| Compound | Method | Remark | Result |
|---|---|---|---|
| cubic PrMg (111)/rhombohedral Sr3V2O8 (0001) stack | r2SCAN+rVV10 with HSE06 band edges | this method failed a lab check: a barrier's change between two metals on one substrate; 4f levels left out | electron barrier 0.557 eV; hole barrier 4.68 eV |
| LaTa on amorphous HfO2 | r2SCAN meta-GGA | a learned potential made the glass | work function of the parted electrode 2.76 eV; unrelaxed work of separation 2.96 J/m² |